First-principles data

| compound | system | functional | remark | fraction of the CBM state localized on layer 1 from the bottom [%] | fraction of the CBM state localized on layer 2 from the bottom [%] | fraction of the CBM state localized on layer 3 from the bottom [%] | fraction of the CBM state localized on layer 4 from the bottom [%] |
|---|---|---|---|---|---|---|---|
| multilayer WSe2 (N = 4, layer sequence AbA CaC AcA CaC) | atomic planes listed from the bottom, A/B/C for anions and a/b/c for cations | rev-vdW-DF2 with spin-orbit coupling | not checked against measurements | 16 | 46 | 23 | 15 |
| multilayer WS2 (N = 4, layer sequence AbA CaC AcA CaC) | atomic planes listed from the bottom, A/B/C for anions and a/b/c for cations | r2SCAN+rVV10 | not checked against measurements | 8 | 33 | 42 | 18 |
| a 4-layer stack of BN in Ab Bc Ca Bc stacking | sites lettered from the bottom, anions in capitals | rev-vdW-DF2 with spin-orbit coupling | not checked against measurements | 8 | 27 | 56 | 9 |
| a 4-layer stack of InSe in AbbA BccB AbbA BccB stacking | sites lettered from the bottom, anions in capitals | HSE06 on r2SCAN+rVV10 geometries | not checked against measurements | 19 | 32 | 30 | 19 |
| 4-layer stack of H-MoTe2 in AbA BcB AbA BcB stacking | atomic planes listed from the bottom, A/B/C for anions and a/b/c for cations | r2SCAN+rVV10 | not checked against measurements | 15 | 30 | 42 | 13 |